Calculated properties

## GeSc₃Te₂ (Fddd)
r2SCAN results
density of states within about 0.4 eV of the Fermi level: 0.422 states/eV per atom

## LiO₂ (P2₁/c), neutral vacant oxygen site (Va(O)) (4-fold site), 24-atom cell
r2SCAN-L results
remark: doubtful: the moment doesn't fit the electron count, so bands are partly filled on this k-mesh
net spin moment of the cell: 1.245 μB
largest spin moment on one atom: 0.429 μB

## Cr₈Ru₅(101̄1) surface (R3̄m), 3.9 Å film
PBEsol results
work function: 4.58 eV

## As₃Ba₂Mn₂PRh₂ (C2)
PET-OMat-S (machine-learned potential) results
formation energy: -0.76 eV/atom

## AlHf₄N₂Zn(112̄0) surface (P6̄m2), 4.8 Å film
AM05 results
work function: 3.08 eV

## AgAl₃Cu (P3̄m1)
PBEsol results
lowest optical phonon at the zone centre (negative if imaginary): 59.77 cm⁻¹

## Al₈Pt₅Ru₃ (Pm3̄m)
PBEsol results
remark: doubtful
reflectance at 589 nm: 47.71 %
extinction coefficient at 589 nm: 2.637

## Ni₅Ti₃ (P4/mmm)
WC results
remark: doubtful: it includes the strain energy of another functional's geometry
formation energy: -0.44 eV/atom